[hybrid DFT (HSE06)] 4H-SiC (P63mc), F on C's site next to a vacancy of Si, 4H polytype, charge 0, spin 1/2, on the hexagonal site of C and the quasi-cubic site of Si, about C1 symmetry, nucleus: Si with 4 C at 1.83 to 1.90 Å, 1.83 Å from the atom with the most spin, the highest in isotropic coupling's size of 3 such: Voronoi spin population of the atom = 0.007 electrons, s-projected spin magnetization within the atom's PAW sphere = -0.004 electrons, p-orbital spin population in the atom's PAW sphere = -0.007 electrons, d-projected spin magnetization within the atom's PAW sphere = 0.011 electrons
[r2SCAN on HSE06 geometries] Si, C interstitial defect complexed with a H interstitial defect, charge 0, spin 1/2, about C1 symmetry, nucleus: Si with 4 Si at 2.36 to 2.43 Å, 5.69 Å from the atom with the most spin: Voronoi spin population of the atom = 0.047 electrons